First-principles data

r²SCAN+D3(BJ) run on ordered Si0.75Ge0.25S2 in I-42m, No. 121 finished: mean electron mass = 0.58 electron masses
r²SCAN+D3(BJ) run on HfZrS4 in C2/m, -1.5% uniaxial strain along [010] finished: volume = 22.7 Å³ per atom
DFT (PBEsol) run on Co6TiZr2Sc3 in Cmmm, No. 65, (001)-plane biaxial strain: +2.4% finished: lowest optical phonon at the zone centre (negative if imaginary) = 88.28 cm⁻¹
HSE06+D3(BJ) run on LaFAt2 in R3m, No. 160 finished: computed band gap = 2.93 eV
DFT (r2SCAN) run on ZnFrI3 in P63/mmc, No. 194 finished: mean electron mass = 0.75 electron masses
optB86b-vdW run on gamma′-AlPt3, (110)-plane biaxial strain: +1.6% finished: lowest optical phonon at the zone centre (negative if imaginary) = 81.72 cm⁻¹
DFT (r2SCAN) run on Mg2SbN in R-3m, No. 166, fixed Mg2BiN cell (remark: without LO-TO splitting) finished: top optical phonon = 450 cm⁻¹
hybrid DFT (HSE06) run on MgPbSn2Te4 in P2/m, +1.5% biaxial strain in the (001) plane finished: volume = 31.8 Å³ per atom
DFT (r2SCAN) run on GaAgFr2F6 in Fm-3m, No. 225, (111)-plane biaxial strain: +1.5% finished: lowest optical phonon at the zone centre (negative if imaginary) = 58.86 cm⁻¹
optPBE-vdW run on MoTa7 in Cmmm, No. 65, -2.4% equibiaxial strain in (010), other strain components zero finished: density of states within about 0.2 eV of the Fermi level = 1.150 states/eV per atom, energy relative to the unstrained cell = 30.38 meV/atom, mean in-plane stress, positive in tension = -11.88 GPa
optB88-vdW run on C2Cl4S2 in P21/c finished: volume = 21.6 Å³ per atom
DFT (LDA) run on Ti3Rh in Pm-3n finished: energy of formation = -0.46 eV per atom
MACE-MPA-0 (machine-learned potential) run on InScO3 in P63/mmc, No. 194 finished: volume = 13.4 Å³ per atom
DFT (PBEsol) run on Ni5Ge in Cmmm finished: volume = 10.7 Å³ per atom
DFT (r2SCAN) run on InLu2Se in R-3m, No. 166 finished: density of states within about 0.2 eV of the Fermi level = 0.411 states/eV per atom, mean Fermi velocity = 5.647 10⁵ m/s, Drude plasma energy (mean over directions) = 4.093 eV, Drude plasma energy (in the basal plane) = 4.153 eV, Drude plasma energy (along c) = 3.972 eV, resistivity times mean free path, ρλ (mean over directions) = 18.12 10⁻¹⁶ Ω m²
DFT (PBEsol) run on HfZrAl in P63/mmc finished: resistivity at 300 K = 48.3 μΩ cm